Calculated properties

Calculations on complex formation in aqueous solution according to [VO(C2H5NO2)(OH)2(H2O)2]⁺ + C2H5NO2 ⇄ [VO2(C2H5NO2)2(H2O)]⁺ + 2 H2O (ligand, in any protonation state: glycinate) with r2SCAN-D4/SMD//B3LYP-D4 with 12 explicit outer waters (remark: not checked against measurements, and ωB97M-V/SMD's mean absolute error on binding constants is 2.5 log units) yield a logarithm of the equilibrium constant (log_10 K) at 25 °C of 1.6. Calculations on the complexation reaction [As(C2H3O2)(OH)2] + C2H4O2 ⇌ [As(C2H3O2)2(OH)] + H2O in aqueous medium (ligand, in any protonation state: acetate) with ωB97M-V/C-PCM//B3LYP-D4 with no outer waters (remark: not checked against measurements, and ωB97M-V/SMD's mean absolute error on binding constants is 9.3 log units) yield a logarithm of the equilibrium constant (log_10 K) at 25 °C of -3.8. With ωB97M-V/SMD//B3LYP-D4 with 12 explicit outer waters, we obtain for the aqueous conversion of [Sb(OH)3] and C10H16N2O8 into [Sb(C10H13N2O8)] with elimination of 3 H2O (ligand, in any protonation state: ethylenediaminetetraacetate) (remark: not checked against measurements, and ωB97M-V/SMD's mean absolute error on binding constants is 2.5 log units) a logarithm of the equilibrium constant (log_10 K) at 25 °C of 6.7 and a ΔrG° at 25 °C of -38.1 kJ mol⁻¹. Calculations on the formation of [Ge(C2H2O3)(OH)3]⁻ and 2 H2O from [Ge(OH)5]⁻ and C2H4O3 in water (ligand, in any protonation state: glycolate) with PBE0-D3(BJ)/SMD//B3LYP-D4 with 12 explicit outer waters (remark: not checked against measurements, and ωB97M-V/SMD's mean absolute error on binding constants is 2.5 log units) yield a logarithm of the equilibrium constant (log_10 K) at 25 °C of 10.8. Calculations on the aqueous equilibrium [Ge(OH)6]²⁻ + C2H6O2 ⇌ [Ge(C2H4O2)(OH)4]²⁻ + 2 H2O (ligand, in any protonation state: ethylene glycol) with ωB97M-V/SMD//B3LYP-D4 with 12 explicit outer waters plus a DLPNO-CCSD(T) correction found without them (remark: not checked against measurements, and ωB97M-V/SMD's mean absolute error on binding constants is 2.5 log units) yield a logarithm of the equilibrium constant (log_10 K) at 25 °C of 4.6. With PBE0-D3(BJ)/SMD//B3LYP-D4 with 12 explicit outer waters, we obtain for the aqueous equilibrium [Hf(OH)4(H2O)2] + C6H9N3O2 ⇌ [Hf(C6H8N3O2)(OH)3(H2O)] + 2 H2O (ligand, in any protonation state: L-histidinate) (remark: not checked against measurements, and ωB97M-V/SMD's mean absolute error on binding constants is 2.5 log units) a logarithm of the equilibrium constant (log_10 K) at 25 °C of 2.6. Calculations on the complexation reaction [Ru(OH)4(H2O)2] + H3PO4 ⇌ [Ru(H2PO4)(OH)3(H2O)2] + H2O in aqueous medium (ligand, in any protonation state: phosphate) with ωB97M-V/SMD//B3LYP-D4 with no outer waters (remark: not checked against measurements, and ωB97M-V/SMD's mean absolute error on binding constants is 9.3 log units) yield a logarithm of the equilibrium constant (log_10 K) at 25 °C of 8.7 and a ΔrG° at 25 °C of -49.4 kJ mol⁻¹. Calculations on the formation of [As(C6H4O2)2(OH)2]⁻ and 2 H2O from [As(C6H4O2)(OH)4]⁻ and C6H6O2 in water (ligand, in any protonation state: catecholate) with ωB97M-V/C-PCM//B3LYP-D4 with no outer waters (remark: not checked against measurements, and ωB97M-V/SMD's mean absolute error on binding constants is 9.3 log units) yield a logarithm of the equilibrium constant (log_10 K) at 25 °C of 6.9.